{"formula": "gaseous BCl2(NHtBu)", "case": "name: (tert-butylamino)dichloroborane", "xc": "CCSD(T)//ωB97X-D3(BJ)", "remark": "not checked against measurements", "adiabatic ionisation potential (AIP) [eV]": 9.42}
{"formula": "pristine tungsten (100) surface", "case": "one impact of a neutral 25 eV He atom, incident along the normal, on a line that passes 1.81 Å from W at the top and 1.89 Å from W at the top, slab at 0 K", "xc": "r2SCAN+rVV10 on r2SCAN geometries", "remark": "not checked against measurements; one trajectory, not a mean", "E(relaxed slab) + E(departed species at rest) − E(initial slab) − E(free projectile) [eV]": 1.69}
{"formula": "Mo(CO)6 on fluorinated TiO2(101) (anatase) carrying 5.2 terminal F and 5.2 bridging F per square nanometre", "case": "coverage 0.86 per nm², intact", "xc": "r2SCAN+rVV10", "remark": "the gap nearly closes, so it's sensitive to the cell and method", "Bader charge on the adsorbate (net, positive for electron loss) [e]": 0.04, "vacuum level shift upon adsorption [eV]": -0.21}
{"formula": "zincblende zinc telluride", "case": "phosphorus–hydrogen complex (P_Te–H_i), charge 0, C3v symmetry, local vibrational mode: the 2nd highest of 7 found about its light atoms, a bend or wag of H across its bond to P, 2-fold degenerate", "xc": "r²SCAN", "remark": "the defect has a further local mode, which wasn't calculated", "change in harmonic wavenumber upon deuteration at the defect's H site [cm⁻¹]": -127.5, "ν(H)/ν(D) (harmonic, H → D at the defect)": 1.322}
{"formula": "hafnium diboride (HfB2)", "sg": "No. 191", "case": "zinc hopping between interstitial positions", "xc": "PBEsol on r2SCAN geometries", "remark": "not checked against measurements; may not be converged with the cell's size; a lower path may be missing", "formation energy of the highest transition state for Zn migration, referenced to bulk Zn [eV]": 11.82}
{"formula": "4H-carborundum", "case": "aluminum–aluminum complex (AlSi–AlSi), on the quasi-cubic site of Si and the quasi-cubic site of Si, net spin 2 μB at charge 0 and 1 μB at charge -1, in a metastable form at charge -1", "xc": "r²SCAN", "remark": "the spin is unsure; a lower electronic state was found; such values missed their lab check", "reorganization energy in charge state 0, from the optimized geometry of charge state -1 [eV]": 0.10, "electron–phonon coupling strength (Huang–Rhys factor) in charge state 0, from the geometry of charge state -1": 0.96, "ħΩ (charge 0, 0/-1 configuration coordinate) [meV]": 51, "reorganization energy in charge state -1, from the optimized geometry of charge state 0 [eV]": 0.10, "electron–phonon coupling strength (Huang–Rhys factor) in charge state -1, from the geometry of charge state 0": 0.98, "ħΩ (charge -1, 0/-1 configuration coordinate) [meV]": 55}
{"formula": "reactant complex of the gas-phase oxidative addition Ir(C2H4)(acac) + SiH2Cl2 → IrH(SiHCl2)(C2H4)(acac)", "case": "singlet; acac: acetylacetonate", "xc": "ωB97M-V//ωB97X-D3(BJ)", "remark": "not checked against measurements", "H(298 K) − ΣH(free reactants, 298 K) [kJ mol⁻¹]": -189.9}
{"formula": "amorphous In-Ga-Zn oxide (In:Ga:Zn = 1:3:6)", "case": "O atom (of those within 4 Å) whose 1s level changes most at an O vacancy holding one H (charge +1)", "xc": "r2SCAN ΔSCF", "remark": "not checked against measurements; a learned potential made the glass; without the cell's charged background, about 0.2 eV higher per unit of positive charge; some sites include a lasting rearrangement of the glass", "mean O 1s binding energy of the 3 sites bound to 1 In, 1 Ga and 2 Zn minus that of all O atoms in the defect-free film [eV]": 0.42}
{"formula": "aminated m-HfO2(001) (3.8 bridging NH2, 3.8 bridging OH per nm²) with adsorbed N2", "case": "coverage 0.95 per nm², intact", "xc": "rev-vdW-DF2//r2SCAN+rVV10", "remark": "not checked against measurements; the surface is metastable, as it has a lower form", "Ead (negative values indicate attraction to the surface) [eV]": -0.16}
{"formula": "hydroxylated m-ZrO2(-111) at a bridging OH coverage of 4.5 nm⁻²", "case": "O atom (in C12H10Co2O6; bonded to C, and to Zr of the surface) of reacted dicobalt hexacarbonyl tert-butylacetylene (rearranged), coverage 0.75 per nm²", "xc": "PBEsol ΔSCF on r2SCAN+rVV10 geometries", "remark": "its lab check passed, but had no case like this; other products may be lower", "O 1s binding energy (referenced to the vacuum level of the adsorbate-free surface, calibrated to one measured line) [eV]": 536.46, "O 1s BE shift from the substrate signal [eV]": 1.63}
{"formula": "elemental tantalum (Ta)", "sg": "No. 229", "case": "W substituting for Ta at a ⟨100⟩ edge dislocation, Burgers vector ⟨100⟩, line along ⟨011⟩, glide plane (011), one defect per 9.3 Å of line", "xc": "GGA-PBEsol", "shortest interatomic distance to W in the bulk crystal [Å]": 2.80, "Löwdin atomic charge on W (bulk) [e]": 0.12}
{"formula": "t-phase (P42/nmc) ZrO2 with Mg dopants on 3.12% of cation sites and both compensating (1.56%) and uncompensated (3.12%) vacancies on the O sublattice", "case": "stress-free, one quasi-random Zr31MgO61 cell", "xc": "r²SCAN", "remark": "not checked against measurements", "min(apc, bpc, cpc) [Å]": 5.086, "intermediate-length cell edge in the pseudocubic setting [Å]": 5.086, "long-axis lattice parameter of the pseudocubic cell [Å]": 5.201}
{"formula": "a-InGaZnO (In:Ga:Zn = 3:2:1)", "case": "O atom (bonded to 2 In, 1 Ga and 1 Zn; 3.35 Å from the defect) at interstitial H (charge +1; as a hydroxyl; nearest metals In at 2.4 Å, In at 2.6 Å, Ga at 3.0 Å, In at 3.1 Å and In at 3.3 Å)", "xc": "r²SCAN", "remark": "not checked against measurements; a learned potential made the glass; without the cell's charged background, about 0.2 eV higher per unit of positive charge; with the core hole its sign may differ", "initial-state O 1s binding energy relative to the average for oxygen in the defect-free film [eV]": 0.14, "O 1s binding energy shift in the initial-state approximation, relative to the same atom without the defect [eV]": 0.02}
{"formula": "aqueous-phase reaction in which the ClO⁻ anion oxidizes the Si-H bond of a Si(SiH3)(OH)2-H cluster used to model silicon", "case": "3 further explicit waters, etchant at 1 mol/L, multistep oxidation", "xc": "LC-ωPBE-D3(BJ)/SMD//B3LYP-D4", "remark": "this method missed its lab check", "ΔG of the reactant complex vs. separated reactants (25 °C) [kJ mol⁻¹]": 15.5, "first transition-state free energy referenced to the reactants at infinite separation (silicon–oxygen bond formation, 25 °C) [kJ mol⁻¹]": 38.3, "ΔG(INT) vs. separated reactants (adduct, 25 °C) [kJ mol⁻¹]": 35.6, "Gibbs energy of the second transition state relative to the separated reactants, H–O forms, Si–H breaks and O–Cl breaks, 25 °C [kJ mol⁻¹]": 89.3, "ΔG of the product complex vs. separated reactants (25 °C) [kJ mol⁻¹]": -419.3}
{"formula": "MgO", "sg": "Fm-3m", "case": "Rh on Mg's site, charge +2, spin 1/2, about D4h symmetry, nucleus: O with 6 Mg at 2.09 to 2.13 Å, 3.62 Å from the atom with the most spin, mean of 8 alike", "xc": "HSE", "smallest-magnitude principal value of the ¹⁷O hyperfine tensor [MHz]": -0.03, "oxygen-17 hyperfine interaction tensor eigenvalue with the middle absolute value [MHz]": 0.09, "largest-magnitude principal value of the ¹⁷O hyperfine tensor [MHz]": -1.70, "core-polarization contribution to the ¹⁷O isotropic hyperfine coupling constant [MHz]": 0.34}
{"formula": "gas-phase ligand metathesis Nb(N(CH3)2)5 + SiH2Cl2 ⟶ Nb(N(CH3)2)4Cl + SiH2ClN(CH3)2", "xc": "ωB97X-D3(BJ)", "reaction entropy change ΔS at 298 K and a pressure of 1 bar [J/(mol K)]": 46.8, "ΔZPE of reaction [kJ mol⁻¹]": -0.1}
{"formula": "reaction Hf(N(CH3)2)2(NH2)(Cp)* → Hf(HN(CH3)2)(N(CH3)2)Cp(NH)* on Hf/N-terminated HfN(100)", "xc": "harmonic transition-state theory on r2SCAN+rVV10//rev-vdW-DF2", "remark": "the same calculation in rev-vdW-DF2 missed its lab check on barriers; a much lower path may exist", "base-10 logarithm of the forward reaction rate constant in s⁻¹ at 200 °C": -4.0, "base-10 logarithm of the forward reaction rate constant in s⁻¹ at 300 °C": -0.9, "base-10 logarithm of the forward reaction rate constant in s⁻¹ at 400 °C": 1.3, "log10 of the reverse rate coefficient in s⁻¹ at 300 °C": 5.8}
{"formula": "TiN(111) with a complete O monolayer at the would-be N positions and 1/3 ML of H bound to O", "case": "In atom (in C2H6In; bonded to 2 C, and to 2 O of the surface) of the adsorbed product of the step O-H* + InMe3 → O-InMe2* + CH4, coverage 1.08 per nm²", "xc": "r2SCAN on r2SCAN+rVV10 geometries", "remark": "an idealized termination; the product may have lower forms", "atoms-in-molecules (AIM) charge on In in the ground state [e]": 1.41, "net Bader charge of the core-ionized indium atom, core-hole charge included [e]": 1.69, "Bader electrons gained by the adsorbate upon core-hole creation (overestimates the charge transfer)": 0.57}
{"formula": "rutile tin(IV) oxide", "case": "gold hopping between interstitial positions, path: the lowest for long-range travel along one line, charge +1", "xc": "HSE", "remark": "not checked against measurements", "lowest eigenvalue of the saddle-point elastic dipole tensor relative to the orientation-averaged ground state (positive for lattice expansion) [eV]": -4.2, "intermediate principal value of the saddle-point elastic dipole tensor relative to the orientation-averaged ground state (positive = expansive) [eV]": -4.2, "ΔP_max, largest principal elastic dipole of the transition state after subtracting the orientation-averaged ground-state dipole (positive for dilatation of the crystal) [eV]": -1.2}
{"formula": "the reaction Rh(CH2CHCHCH2)(Cp)* + O* → Rh(CH2CHCHCH2)* + cyclo[CH(O)CHCHCHCH]* on Rh(111)", "xc": "harmonic transition-state theory on RPBE//rev-vdW-DF2", "remark": "an adsorbate's ring lies on the surface, and has nearly left its metal; a lower path, on which other bonds change too, may exist; only an estimate, as no saddle converged", "common logarithm of the rate constant of the forward reaction in s⁻¹ per site, at 200 °C and unit coverages": -4.4, "common logarithm of the rate constant of the forward reaction in s⁻¹ per site, at 300 °C and unit coverages": -1.5, "common logarithm of the rate constant of the forward reaction in s⁻¹ per site, at 400 °C and unit coverages": 0.6}
{"formula": "molybdenum monophosphide (MoP)", "sg": "No. 187", "case": "cadmium impurity atoms dissolved, rich limits set by the pure elements or spontaneous vacancies, ignoring other compounds", "xc": "PBEsol on r2SCAN geometries", "remark": "the same calculation in r2SCAN missed its lab check", "Q (V_P mechanism, equilibrium, Mo-rich, from the most stable site) [eV]": 3.45, "Q (V_P mechanism, equilibrium, P-rich, from the most stable site) [eV]": 6.64}
{"formula": "O-vacancy–2H complex near the interface of an amorphous HfO2 overlayer on monolayer MoS2", "case": "1.1 Å into the amorphous HfO2 from interface 1", "xc": "TASK", "remark": "one site in one model; shallow levels aren't counted; the passivant doesn't stay bonded at the defect; the defect moves or rebonds away from this site", "stable charge state across the band gap of monolayer MoS2 [e]": 4}
{"formula": "amorphous In-Ga-Zn oxide (In:Ga:Zn = 4:1:1)", "case": "Ga atom (with a share of the trapped electrons; neighbours O at 1.85, 1.87 and 1.90 Å; nearest metal In at 2.79 Å; 1.66 Å from the defect) at an O vacancy with one H 3.7 Å away (charge -1; as H on metal; the missing O was bonded to 4 In; the metals nearest to the vacant site are Ga at 1.7 Å, In at 1.7 Å, In at 1.8 Å, In at 3.2 Å and Zn at 3.6 Å)", "xc": "HSE06 ΔSCF on r2SCAN geometries", "remark": "not checked against measurements; a learned potential made the glass; it may ionize in a larger cell; metals trap two of the electrons, and in HSE06 such forms are almost never as stable as charge +1; without the cell's charged background, about 0.2 eV higher per unit of positive charge", "Ga 2p core-level binding energy shift relative to the Ga average in the defect-free film [eV]": -0.68}
{"formula": "IGZO (ZnInGaO4)", "sg": "No. 160", "case": "scandium atom occupying a zinc lattice site (ScZn), ordered model, charge +1", "xc": "HSE06 (partly with r2SCAN force constants) + T-matrix", "remark": "not checked against measurements; the defect's scattering is probably a little low; a charged defect's resonance can depend on the cell's size; the real, disordered material conducts heat much less well", "lowest phonon resonance frequency (sharp or broad resonance) in the scattering phase shifts [THz]": 3.0}